Crystal  Case  Method  Remark  Result
on Ru(10-11), the step SiH2OC(CH3)(CHC(CH3)(O))(a) → acac(a) + SiH2(a)  acac: acetylacetonate  r²SCAN+rVV10//rev-vdW-DF2  the same calculation in rev-vdW-DF2 missed its lab check; the barrier may be too low, as DFT didn't follow the whole path  activation barrier from the adsorbed reactant 0.09 eV
bare Mo(110)  N atom (bonded to C and W, and to Mo of the surface; one of 2 alike) of intact adsorbed W(NtBu)2(NMe2)2, coverage 0.65 per nm²  PBEsol ΔSCF on r²SCAN+rVV10 geometries  its lab check passed, but had no case like this; partly dissociated, with a bond stretched by over 18%; at best metastable, as a reacted form is lower  core-level N 1s binding energy (from the Fermi level, calibrated to one measured line) 397.18 eV